First-principles data

When NiPtV10 in P-1 is calculated with GAM, the electronic DOS in a window of about ±0.4 eV centered on the Fermi energy is 1.051 states/eV per atom.
We ran HSE06 on MnNi4Pt in P2/m and found that its electronic DOS in a window of about ±0.4 eV centered on the Fermi energy is 0.303 states/eV per atom, its spin polarization near the Fermi level is -29.95 % and its largest local spin magnetic moment μ_spin is 4.158 μ_B.
We ran MS-PBEl on ZrTiSi2 in Amm2 and found that its electronic DOS in a window of about ±0.4 eV centered on the Fermi energy is 0.398 states/eV per atom and its ΔH_mix relative to ZrSi (Cmcm) and TiSi (Cmcm) is 36.27 meV atom⁻¹.
When CIrNPtSr2 in F222 is calculated with r2SCAN+SOC, the electronic DOS in a window of about ±0.4 eV centered on the Fermi energy is 0.300 states/eV per atom.
When As6CdGe3MgZn in P1 is calculated with r2SCAN, the electronic DOS in a window of about ±0.4 eV centered on the Fermi energy is 0.125 states/eV per atom, the highest zone-center phonon frequency of the computed cell is 319.9 cm^-1 and the ΔH_mix relative to MgZn2Ge3As6 (C2) and MgCd2Ge3As6 (C2) is 4.243 meV atom⁻¹.
We ran AM05 on PtRu in P4/mmm and found that its electronic DOS in a window of about ±0.4 eV centered on the Fermi energy is 1.315 states/eV per atom and its ΔH_mix from the Fm-3m end members Pt and Ru is 12.42 meV atom⁻¹.
We ran LDA on Ge4S7Te in Pm and found that its electronic DOS in a window of about ±0.4 eV centered on the Fermi energy is 0.187 states/eV per atom.
We ran r2SCAN on Be2TeO in P-4m2 and found that its electronic DOS in a window of about ±0.4 eV centered on the Fermi energy is 0.110 states/eV per atom.
When MgMoS4 in P2/c is calculated with TM, the electronic DOS in a window of about ±0.4 eV centered on the Fermi energy is 0.232 states/eV per atom.
We ran SG4 on Ca2SrMg in Cmmm and found that its electronic DOS in a window of about ±0.4 eV centered on the Fermi energy is 1.107 states/eV per atom.
When HfNb2Au9 in P-3m1 (on the lattice of Nb2VAu9) is calculated with r2SCAN+D3(BJ)-ATM (remark: doubtful: a missing or small moment may come from starting with too little spin, or none), the electronic DOS in a window of about ±0.4 eV centered on the Fermi energy is 1.298 states/eV per atom.
We ran r2SCAN on Nb2P5Ta in Cmc21 and found that its electronic DOS in a window of about ±0.4 eV centered on the Fermi energy is 0.464 states/eV per atom.